zinc orthosilicate (Zn<sub>2</sub>SiO<sub>4</sub>) in Cmmm | DFT (PBEsol) | ΔH<sub>f</sub> -1.91 eV/atom [experiment: Zn2SiO4 (R-3): formation enthalpy = -1636.7 kJ/mol (298 K)]
WV<sub>2</sub>C<sub>3</sub> in Amm2 | r²SCAN+rVV10 (remark: doubtful: it includes the strain energy of another functional's geometry) | ΔH<sub>f</sub> -0.18 eV/atom
MgCaPt<sub>2</sub>Al<sub>2</sub> in P-3m1 | MACE-MPA-0 (machine-learned potential) | ΔH<sub>f</sub> -0.89 eV/atom
MgZrCu<sub>4</sub> in F-43m | DFT (r2SCAN) | ΔH<sub>f</sub> -0.16 eV/atom
HfAg<sub>5</sub> in P4/mmm | DFT (LDA) (remark: doubtful: it includes the strain energy of another functional's geometry) | ΔH<sub>f</sub> 0.03 eV/atom
Hf<sub>4</sub>Si<sub>2</sub>AsPTe<sub>4</sub> in I-42m | vdW-DF2 | ΔH<sub>f</sub> -0.58 eV/atom
CdIn<sub>2</sub>Te<sub>2</sub>Se<sub>2</sub> in C2 | hybrid DFT (HSE06) | ΔH<sub>f</sub> -0.60 eV/atom
Mg3ZnSi2O8 in Cm | SevenNet-0+D3(BJ) (machine-learned potential) | ΔH<sub>f</sub> -2.56 eV/atom
AsSb<sub>3</sub>Se<sub>4</sub>Te<sub>2</sub> in Pm | rev-vdW-DF2 | ΔH<sub>f</sub> -0.15 eV/atom
Ba<sub>2</sub>CaS<sub>3</sub> in Immm | WC (remark: doubtful: it includes the strain energy of another functional's geometry) | ΔH<sub>f</sub> -2.11 eV/atom
Hf4RhIn in P4/mmm | DFT (PBEsol) | ΔH<sub>f</sub> -0.40 eV/atom
NaLiCs<sub>2</sub>S<sub>2</sub> in C2/m | PET-OMAD-S (machine-learned potential) | ΔH<sub>f</sub> -0.99 eV/atom